r2SCAN with HSE06 band edges gives a F dopant on a S site (F(S)) in MgZnSeS (R3m) (in the growth that favours it most) (remark: further charges may be stable) a formation energy E_f of the defect with charge +1 for a Fermi level at the top of the valence band of -0.28 eV, a formation energy E_f of the defect with charge 0 for a Fermi level at the top of the valence band of 2.25 eV and a formation energy E_f of the defect with charge -1 for a Fermi level at the top of the valence band of 4.67 eV.